{"compound": "2H-CuAlO2", "space_group": "P63/mmc", "system": "+2.4% uniaxial strain along [11-20]", "method": "PBEsol+DMFT", "calculated Eg [eV]": 4.03}
{"compound": "MnFe3Si4", "space_group": "R3, no. 146", "method": "DFT (PBEsol)", "remark": "doubtful: the smearing may have much effect on the result", "net magnetization [μB/atom]": 0.11}